BiSb3Te6, sheet, +1% biaxial strain in its plane
functional: LAK
E_vac − E_CBM: 4.11 eV

CrSnTe3, free-standing 2D crystal
functional: MS2
E_vac − E_CBM: 4.66 eV

Mo2Se3Te, free-standing 2D crystal
functional: LDA
remark: doubtful
E_vac − E_CBM: 4.36 eV

BiAsSe2Te, sheet
functional: revTPSS
E_vac − E_CBM: 4.82 eV